DFT results

formula  space group  case  theory  remark  substitution energy [eV]
P2WO8  P-1, #2  H-on-O substitution (site 4 of 6), 1 of 32 replaced  rVV10  doubtful: the cell isn't fully relaxed  4.86
Ni2PTe2  P6_3/mmc, #194  Al-on-Ni substitution, 1 of 12 replaced  r2SCAN+D3(BJ)  doubtful  -0.17
CuPt7  Fm-3m, #225  Rh-on-Pt substitution (next to 12 Pt), 1 of 28 replaced  r2SCAN  -  -0.08
2H-SnS2  P-3m1  Ag substituting for Sn, 1 in 9  mBEEF  doubtful: it includes the strain energy of another functional's geometry  3.08
Ta4Ba3O12  Im-3m, #229  Nb-on-Ta substitution, 1 of 8 replaced  OFR2  doubtful: it includes the strain energy of another functional's geometry  0.23
CdCu2GeS2Te2  Fmm2, #42  As-on-S substitution, 1 of 8 replaced  r2SCAN+rVV10  doubtful: it includes the strain energy of another functional's geometry  1.24
kesterite-type copper zinc germanium sulfide  -  Rh-on-Cu substitution (site 1 of 2), 1 of 10 replaced  PBEsol  -  1.72
K2ScBiTe4  P2/m  I substituting for Te (next to 2 Bi, 3 K and 1 Sc), 1 in 16  HSE06  doubtful: it includes the strain energy of another functional's geometry  0.58